According to TASK, a near-interface Ga vacancy, Si3N4 on the polar faces of Al0.25Ga0.75N (depth 5.8 Å into Al0.25Ga0.75N from interface 1 (metal-face Al0.25Ga0.75N(0001)/Si3N4 interface), bonded to 4 N) (remark: one site in one model; the defect moves or rebonds away from this site; the same calculation in HSE06 missed its lab check) has a trap energy ET − EV for the +3/+2 transition, with respect to the Al0.25Ga0.75N valence band of 0.68 eV and a trap energy ET − EV for the +2/0 transition, with respect to the Al0.25Ga0.75N valence band of 0.29 eV.
According to TASK, a Ga vacancy near the interface of SiO2 on the polar faces of Al0.25Ga0.75N (1.2 Å into the Al0.25Ga0.75N from interface 2, the N face, (000-1), of Al0.25Ga0.75N against SiO2, at a site bonded to 4 N) (remark: one site in one model; a metastable level in HSE06; includes a wider rearrangement of the stack; not converged with the cell's size; the same calculation in HSE06 missed its lab check) has a trap energy ET − EV for the +1/0 transition, with respect to the Al0.25Ga0.75N valence band of 1.37 eV.
According to HSE06, interstitial hydrogen close to the interface between Al2O3 and Al0.25Ga0.75N(0001) (2.4 Å into the Al0.25Ga0.75N from interface 2, the N face, (000-1), of Al0.25Ga0.75N against Al2O3, bonded to 1 N at charge +1, bonded to 2 Al + 1 Ga at charge -1) (remark: one site in one model; this method missed its lab check) has a trap energy ET − EV for the +1/-1 transition, with respect to the Al0.25Ga0.75N valence band of 3.26 eV, an E_CBM(Al0.25Ga0.75N) − ε(+1/-1) of 0.45 eV, an Et − Ev (+1/-1), a-Al2O3 of 4.29 eV and a depth of the (+1/-1) defect level below the conduction band edge of amorphous Al2O3 of 1.14 eV.